Simulation summary

At the MACE-MPA-0 (machine-learned potential) level, Sr3ZnO (Pm-3m) shows a lowest zone-center optical phonon frequency (negative if imaginary) of 54.04 cm⁻¹.
At the DFT-LDA level, CoFeNi4Ta2 (Cmmm, #65) (remark: doubtful: it includes the strain energy of another functional's geometry) shows a mixing enthalpy with respect to I4/mmm TaCoNi2 and I4/mmm TaFeNi2 of 6.991 meV atom⁻¹.
At the r2SCAN meta-GGA level, Cl2FrK2ORb (I4mm, #107) shows a me* of 0.42 m_0.
At the HSE12s level, MgRh5 (R32, #155) (biaxial ε∥ = +1.2%, (0001) plane) shows a density of states within about 0.2 eV of the Fermi energy of 0.942 states/eV per atom, a strain energy Es of 4.494 meV atom⁻¹ and a half-trace of the in-plane stress tensor (compression negative) of 4.553 GPa.
At the r2SCAN meta-GGA level, BaRh2Cu3 (P6/mmm) (remark: doubtful) shows a density of states within about 0.2 eV of the Fermi energy of 0.752 states/eV per atom.
At the DFT (PBEsol) level, AuNbScTi (P4mm, #99) shows a density of states within about 0.2 eV of the Fermi energy of 1.112 states/eV per atom, an isotropic shear modulus μ (Hill approximation) of 41.79 GPa, an E_VRH of 112.7 GPa, a c11 of 151.2 GPa, a c12 of 117.5 GPa and a c13 of 100.4 GPa.
At the BEEF-vdW level, CuFr2I6Mo (Fm-3m, #225) (under 0.5 GPa pressure) (remark: not the ground state; without LO-TO splitting) shows a highest optical phonon frequency at Γ of 152 cm⁻¹.
At the HSE06 hybrid DFT level, CoScZnZr (P4mm, #99) ([001], [100] shear strain component = +3%) shows a density of states within about 0.2 eV of the Fermi energy of 0.446 states/eV per atom, a spin polarization near the Fermi level of -9.12 %, a largest local spin magnetic moment μ_spin of 1.789 μB, a strain energy Es of 4.008 meV atom⁻¹ and a shearing stress (τ) of 2.376 GPa.